Simulation summary

Within SevenNet-l3i5 (machine-learned potential), Pb4Hg2Se3Te3 (Cm, monoclinic) is found to have an E_form of -0.32 eV atom⁻¹.
W2N (P63/mmc, hexagonal) was studied in TM, where its density of states within about 0.2 eV of the Fermi energy equals 0.606 states/eV per atom.